Simulation summary

HSE gives the V(Ti) (q = 0) defect (site 3 of 4) in rhombohedral Ti4WAl2C3 (R3m) (40-atom supercell, elemental reference states) (remark: doubtful: it includes the strain energy of another functional's geometry) a formation enthalpy of 6.1 eV.